## ordered MnS<sub>0.5</sub>Te<sub>0.5</sub> (Pm)
PET-OMat-S (machine-learned potential) results
remark: doubtful: it relaxed to a cell whose proportions differ from the given one's by over 8%
bulk modulus K: 27 GPa

## MnMoB₂ (I4̄m2, #119)
MACE-MPA-0 (machine-learned potential) results
bulk modulus K: 280 GPa

## LiMo<sub>3</sub>Se<sub>6</sub> (P-3m1)
GFN1-xTB (tight binding) results
remark: doubtful: it relaxed to a cell whose proportions differ from the given one's by over 8%
bulk modulus K: 52 GPa

## beta-HgS (F-43m)
Stillinger-Weber (force field) results
bulk modulus K: 69 GPa
experiment: HgS (cinnabar): bulk modulus = 19.4 GPa (isothermal, powder XRD)

## Pb2ZrTiO6 (P4mm)
DFT-PBEsol results
bulk modulus K: 113 GPa
experiment: PbZr0.5Ti0.5O3 (alloy): bulk modulus = 76 GPa (ceramic, sample possibly porous)

## α-Sn (Fd-3m)
DFT-PBE results
bulk modulus K: 36 GPa
experiment: bulk modulus = 42.5 GPa (semiconducting form)

## InGaAsSb (Pmm2)
PET-OMAD-S (machine-learned potential) results
bulk modulus K: 50 GPa

## Al3P2As (I-4m2)
GFN1-xTB (tight binding) results
bulk modulus K: 69 GPa

## PbS (Fm-3m), in the unit cell of PbSe
vdW-DF-cx results
bulk modulus K: 37 GPa
experiment: unstrained PbS (galena, Fm-3m): bulk modulus = 52.88 GPa (298 K)

## Ca2Hf2SiCl5 (Immm)
PET-OMAD-S (machine-learned potential) results
bulk modulus K: 43 GPa

## TiHfCN (P4/mmm)
DFT-PBE results
bulk modulus K: 257 GPa

## CoVSi2 (Pmmm)
DFT-r2SCAN results
bulk modulus K: 211 GPa

## WSe3 (Pm-3m)
DFT-r2SCAN results
bulk modulus K: 83 GPa

## ordered Hf<sub>0.5</sub>Zr<sub>0.5</sub>O<sub>2</sub> (P2<sub>1</sub>/m)
SevenNet-l3i5 (machine-learned potential) results
bulk modulus K: 137 GPa

## Ca<sub>2</sub>Sc<sub>2</sub>CAs<sub>2</sub> (P-6m2)
SevenNet-l3i5 (machine-learned potential) results
bulk modulus K: 73 GPa

## cubic perovskite CaSnO3 (Pm-3m)
DFT-PBEsol results
bulk modulus K: 139 GPa
experiment: CaSnO3 (GdFeO3-type perovskite, Pnma): bulk modulus = 163 GPa (isothermal, from high-pressure compression)